orthorhombic HfTi₂VO₈ (Cmmm, No. 65), neutral oxygen vacancy (next to 1 Hf and 2 Ti), supercell of 24 atoms by DFT (LDA) → net spin magnetic moment per cell 3.913 μ_B, largest local spin magnetic moment μ_spin 1.384 μ_B